With r2SCAN ΔSCF on HSE06 geometries, we obtain for an O atom (bonded to 3 Hf at 2.02 to 2.35 Å; 5.9 Å into the amorphous HfO2 from the interface) in a stack of HfO2/Ge(001) interface (remark: atoms' shifts narrowly missed their lab check; one small model of the interface) an O 1s core-level shift with respect to the mean binding energy in the a-HfO2 interior of -0.37 eV. With r2SCAN+rVV10, we obtain for the (210) surface of rock salt (Fm-3m) MgO (with water at a chemical potential of -1.0 eV from a free molecule's energy at 0 K, lowest termination found) (remark: not checked against measurements) a water coverage of 10.2 H2O per nm². Calculations on the aqueous conversion of [ZrCl4(H2O)2] (octahedral, singlet) to [ZrCl4(H2O)3] (pentagonal bipyramidal, singlet) (balanced by liquid water) with ωB97M-V/SMD//B3LYP-D4 with 12 explicit outer waters and a learned potential's vibrations (remark: not checked against measurements; unsure by about 10 kJ/mol) yield a standard Gibbs free energy change at 25 °C of 5.0 kJ mol⁻¹. Calculations on gaseous Rh(PF3)2⁻ (singlet, anion of: bis(trifluorophosphine)rhodium) with ωB97X-D3(BJ) yield a ZPE correction of 0.535 eV. Calculations on gaseous Ti(HCOO)Cl3 with ωB97X-D3(BJ) yield a dipole moment of 2.71 D. With rev-vdW-DF2, we obtain for a 2-atom Au cluster on bare β-Si3N4(0001) (unreacted with the surface) (remark: the same calculation in r2SCAN+rVV10 missed its lab check; the surface is metastable, as it has a lower form; the flat form isn't level) an energy of the heaped or upright form less the flat-lying form of 0.68 eV. With DFT (r2SCAN), we obtain for a Zn atom (bonded to 4 O; 3.63 Å from the defect) at an O vacancy holding one H (charge +1; as H on metal; the missing O was bonded to 1 In, 1 Ga and 1 Zn; nearest metals Ga at 1.5 Å, Zn at 2.4 Å, In at 3.3 Å, Zn at 3.4 Å and Zn at 3.4 Å) in amorphous InGaZnO4 of low density (5.24 g/cm³) (remark: not checked against measurements; a learned potential made the glass; without the cell's charged background, about 0.2 eV higher per unit of positive charge; with the core hole its sign may differ) a Zn 1s BE shift (initial state only) vs. mean Zn BE of the defect-free film of 0.17 eV and a Zn 1s binding energy shift in the initial-state approximation, relative to the same atom without the defect of 0.29 eV. With harmonic transition-state theory on optB88-vdW//rev-vdW-DF2, we obtain for *CH3N(C)CH3 → *CH3N(C)CH2 + *H on the Al/Co-terminated CoAl(110) facet (remark: the same calculation in rev-vdW-DF2 missed its lab check on barriers) a log₁₀ of the forward rate constant k_f (s⁻¹) at 200 °C of -1.3, a log₁₀ of the forward rate constant k_f (s⁻¹) at 300 °C of 1.2, a log₁₀ of the forward rate constant k_f (s⁻¹) at 400 °C of 3.0 and a common logarithm of the rate constant of the back reaction in s⁻¹ per site, at 300 °C and unit coverages of 3.7.